Simulation summary

Within r2SCAN, N_i in CoSi [P213] (energetically preferred site, N with 2 Si and 3 Co neighbors) (remark: rough, from a coarse k-mesh) is found to have a relaxation volume ΔV_rel of 10.3 Å³.

Within LC-ωPBE-D3(BJ)/SMD//B3LYP-D4, the wet-etch step in which HF in water breaks the Hf-O bond of the HfO2 cluster model Hf(OH)3-OHf(OH)3 (1 M etchant, 2 extra explicit solvent waters, competing path to the lowest found, bond from metal to incoming group forms first) (remark: this method missed its lab check; the metal has fewer neighbors than in many solids, so may react far more easily than its film; the metal may hold too few waters; ωB97M-V's barriers on metals are below measured ones; forms with a further bridge, which can be much lower, were left out) is found to have a Gibbs free energy barrier at 25 °C (largest rise from the reactants or any preceding minimum) of 51.4 kJ/mol.

A Ga atom (neighbours O at 1.86, 1.87 and 1.89 Å; H at 1.53 Å; nearest metal Zn at 2.86 Å; 1.53 Å from the defect) at an O vacancy holding one H (charge -1; as H on metal; the missing O was bonded to 2 Ga and 1 Zn; nearest metals Ga at 1.6 Å, Zn at 1.7 Å, Ga at 1.9 Å, Ga at 2.9 Å and Zn at 3.4 Å) in a-In–Ga–Zn–O with cation ratio In:Ga:Zn = 1:3:2 was studied in LAK ΔSCF on r2SCAN geometries (remark: not checked against measurements; a learned potential made the glass; it may ionize in a larger cell; metals trap two of the electrons, and in HSE06 such forms are almost never as stable as charge +1; without the cell's charged background, about 0.2 eV higher per unit of positive charge), where its Ga 2p core-level binding energy shift relative to the Ga average in the defect-free film equals -0.32 eV.

the reaction Rh(EtCp)(chd)* → Rh(EtCp)* + chd* on Rh(111) precovered with 10.2 H per nm² (1.57 nm² cell, chd: 1,3-cyclohexadiene) was studied in optB88-vdW//rev-vdW-DF2 (remark: the same calculation in rev-vdW-DF2 missed its lab check on clean surfaces' barriers; DFT didn't follow the whole path; it binds differently on the clean surface), where its ΔE_TS relative to the clean surface (gas-phase reference for both) equals 0.42 eV.

Within r2SCAN+rVV10, N diffusion in bulk Ir (remark: the same calculation in r2SCAN missed its lab check) is found to have a diffusion activation energy Q, including any defect formation of 2.28 eV.

A surface C atom (bonded to 3 C, and to Mo of the adsorbate; 0.1 Å above the adsorbate-free surface's top heavy atom) beside the adsorbed product of the step C-H* + MoO2Cl2 → C-MoO2Cl* + HCl on monolayer-H-terminated diamond(111) (one H per top C) (adsorbate coverage of 1.14 per nm²) was studied in PBEsol ΔSCF on r2SCAN+rVV10 geometries (remark: its lab check passed, but had no case like this; the product may have lower forms), where its binding energy E_b of the carbon 1s level with respect to the vacuum level of the surface without adsorbates (calibrated to one measured line) equals 288.19 eV and its carbon 1s core-electron binding energy shift (ΔCEBE) from the same level in the substrate equals -0.19 eV.

One triplet O2 molecule in amorphous SiO_x (x = 1.75) in a supercell of composition Si40O70 (at one cell's bottleneck, in a ring of 7 Si and 7 O atoms, centred 1.9 Å from the nearest atom of the undisturbed glass, closest contact O to O 2.48 Å) was studied in transition-state theory on r2SCAN+rVV10 (remark: not checked against measurements; the glass is a bond-switching model; the search can miss sites where the gas takes an electron or reacts; uncertain by an order of magnitude or more; a real film may be far more permeable), where its log10 of that cell's dilute-gas permeability in mol/(m s Pa) at 200 °C equals -24.9, its log10 of that cell's dilute-gas permeability in mol/(m s Pa) at 400 °C equals -22.0 and its log10 of that cell's dilute-gas permeability in mol/(m s Pa) at 900 °C equals -19.0.

Within a mean-field microkinetic model on RPBE//rev-vdW-DF2 (worse than guessing on published processes), thermal ALD of CoSi2 on Co/Si-terminated CoSi2(110) from Co2(CO)8, then SiH3N(CH3)2 (doses: 10 Pa for 2 s then 100 Pa for 10 s, with 5 s purges) (remark: this model missed its lab check; growth from the precursor alone may be false; the model has no sink for the precursor's carbon, so any that stays limits growth; saturation is unsure, as dense layers rebuild the surface; no growth of CoSi2, with solid C favoured; that may be false, as this functional puts deposition too far uphill; not yet steady) is found to have a net per-cycle Co growth at 100 °C of 0.015 atoms/nm² and a net per-cycle Si growth at 100 °C of 0.00 atoms/nm².

polar orthorhombic Hf0.5Zr0.5O2 (Pca2₁) with N on 3.12% of anion sites, charge-compensated by vacancies on 1.56% of O sites ((111) film, 0% biaxial strain, Hf16Zr16O61N2 SQS cell, homogeneous polarization switching with polar and spacer layers interchanged) was studied in HSE06 on r2SCAN+rVV10 geometries, where its calculated electronic band gap (at the transition state) equals 4.5 eV.

Within binary-encounter-Bethe (BEB) theory on G0W0 levels//ωB97X-D3(BJ), gaseous Rh(allyl)(CO) (name: (allyl)(carbonyl)rhodium) (remark: not checked against measurements) is found to have an electron-impact TICS at 8 eV of 0.0923 Å², an electron-impact TICS at 10 eV of 1.05 Å², an electron-impact TICS at 12 eV of 2.34 Å², an electron-impact TICS at 15 eV of 4.37 Å², an electron-impact TICS at 20 eV of 8.21 Å² and an electron-impact TICS at 30 eV of 13.6 Å².

Mn on Zn's site in zinc-blende ZnSe [F-43m] (in its lowest form at each charge) was studied in HSE06 (remark: not checked against measurements), where its defect relaxation volume for q = 0 equals 5.5 Å³, its dE_f/dε for biaxial strain in the (001) plane, tension positive, q = 0 equals -18 meV/% and its strain derivative of the defect formation energy under uniaxial tension along [110], charge state 0 equals -9 meV/%.

Within r2SCAN with HSE06 band edges, interstitial Fe in rhombohedral BaTiO3 [R3m] (with the pure elements as reservoirs) (remark: a lower state may be missing; not checked against measurements) is found to have a defect formation enthalpy with the Fermi energy at midgap of 1.32 eV and a q minimizing the formation energy E_f(q) at E_F = E_g/2 above the VBM of 3 e.

F on O's site next to Ti on Hf's site in HfO2 [Pca21] (charge -1, spin 1, on the O site with 3 Hf at a mean 2.10 Å, about C1 symmetry, nucleus: Hf with 7 O at 2.06 to 2.22 Å, 3.37 Å from the atom with the most spin) was studied in PBEsol on HSE06 geometries (remark: the electron may be partly the host's own), where its spin-up minus spin-down electron count in the atom's Voronoi cell equals 0.023 electrons.

Within scalar-relativistic r2SCAN, a pair of neutral Os and Hg atoms in vacuum (lowest state identified, spin-unrestricted SCF) is found to have a ⟨S²⟩(R = 0.45 Å) of 2.01, a ⟨S²⟩(R = 0.5 Å) of 0.00, a ⟨S²⟩(R = 0.6 Å) of 0.61, a ⟨S²⟩(R = 0.7 Å) of 0.27, a ⟨S²⟩(R = 0.8 Å) of 2.01 and a ⟨S²⟩(R = 0.9 Å) of 2.01.

The band of the bend of SeH bonded to Hf (mixed with the torsion of OH bonded to Si; one mode per cell) at the reacting site after the step O-HfCl3* + H2Se → O-HfCl2(SeH)* + HCl (earlier: HfCl4 binds at O-H and loses Cl as HCl) on hydroxylated (101) face of α-cristobalite SiO2 with 4.9 OH nm⁻² present as single silanols (simulation cell of 1.6 nm²) was studied in HSE06-D3(BJ) (remark: such values missed their lab check in r2SCAN+rVV10; the product may have lower forms; less sure, as it couples to atoms that were held), where its harmonic wavenumber equals 561 cm⁻¹.

The (V_Al + Ge_Al) complex in AlN (charge +1, spin 3/2, about Cs symmetry, nucleus: N with 3 Al at 1.88 Å, 3.48 Å from the atom with the most spin) was studied in DD-PBE0 on HSE06 geometries, where its ¹⁴N Fermi contact hyperfine constant equals 8.60 MHz, its axial part b of the ¹⁴N hyperfine interaction (A∥ = a_iso + 2b) equals 12.2 MHz, its ¹⁴N nuclear quadrupole coupling constant equals 5.42 MHz and its spin-up minus spin-down electron count in the atom's Voronoi cell equals 0.806 electrons.

Within transition-state theory on r2SCAN+rVV10, the reaction C2H2(g) → C2H2* (addition to dangling bonds; one C atom bonds to each site) at the two atoms of one dimer (bare Ge and bare Ge) on otherwise chlorine-terminated Ge(001) 2x1 surface (surface supercell of 2.56 nm²) (remark: this method missed its lab check on barriers) is found to have a log10 of the rate coefficient in s⁻¹ for crossing the barrier out of the adsorbed state at 300 °C of 10.1, a log10 of the rate coefficient in s⁻¹ for crossing the barrier out of the adsorbed state at 400 °C of 10.4 and a log10 of the rate coefficient in s⁻¹ for crossing the barrier out of the adsorbed state at 500 °C of 10.6.

An O atom (bonded to O, and to Si of the surface) of intact adsorbed O3 on adsorbate-free (100) surface of Si0.5Ge0.5 with p(2×2)-ordered tilted dimers (adsorbate coverage of 0.82 per nm²) was studied in r2SCAN ΔSCF on r2SCAN+rVV10 geometries (remark: not checked against measurements; one random arrangement of the alloy; at best metastable, as a reacted form is lower), where its initial-state O 1s CLS vs O bonded to O in O3(g) equals -1.89 eV.

Within r2SCAN+rVV10, a 2-atom Nb nanocluster on the CH3-capped Si(111) surface, one CH3 per top Si atom (most favorable stacked or standing-up configuration) is found to have a shortest Nb-Nb distance in the cluster of 2.00 angstrom, a min. distance to a surface hydrogen atom of 2.28 angstrom, a net Bader charge of the cluster of 0.23 e, a total Hirshfeld spin moment of the cluster of 2.0 Bohr magnetons and an adhesion energy of the cluster to the support, without cluster relaxation energy (positive = attractive) of 0.48 eV.

Within LAK on r2SCAN geometries, an In atom (bonded to 4 O at 2.01 to 2.08 Å) in a-In–Ga–Zn–O with cation ratio In:Ga:Zn = 3:1:1 (no defects, quench #8) (remark: such values missed their lab check, which had only other elements; a learned potential made the glass) is found to have a ¹¹⁵In quadrupolar coupling constant C_Q of -138 MHz.

Within harmonic transition-state theory on r2SCAN+rVV10//rev-vdW-DF2, the reaction CCCC(CF2)O* → CCCC(CF)O* + F* on Al/Cu-terminated η2-CuAl(001) (axes b < c < a) (remark: the same calculation in rev-vdW-DF2 missed its lab check on barriers; the saddle has no imaginary mode on a rigid slab; the saddle is mainly another motion than the bond's breaking) is found to have a log10(k_f/s⁻¹) at 200 °C of 8.7, a log10(k_f/s⁻¹) at 300 °C of 9.4 and a log10(k_f/s⁻¹) at 400 °C of 9.8.

Within r2SCAN on r2SCAN+rVV10 geometries, intact adsorbed MeNH2 on H/Ru(0001) (1 ML, fcc hollow) (adsorbate coverage of 0.99 per nm²) is found to have a Φ (with adsorbate) of 4.02 eV.

An O atom (neighbours Ga at 1.84 Å (which has 5 O), Ga at 1.90 Å (5 O), In at 2.12 Å (6 O)) in amorphous In-Ga oxide (In:Ga = 1:2) (defect-free, quenched sample 4) was studied in HSE06 ΔSCF on r2SCAN geometries (remark: not checked against measurements; a learned potential made the glass), where its O 1s core-level binding energy shift relative to the O average in the defect-free film equals -0.28 eV.

Within DD-PBE0 on HSE06 geometries, the (V_As + Be_Ga) complex in GaAs (charge +1, spin 1/2, about Cs symmetry, nucleus: As with 4 Ga at 2.45 to 2.46 Å, 6.19 Å from the atom with the most spin) (remark: this charge is never the stable one) is found to have a quadrupole coupling constant e²qQ/h of ⁷⁵As of -4.50 MHz and a spin-up minus spin-down electron count in the atom's Voronoi cell of 0.013 electrons.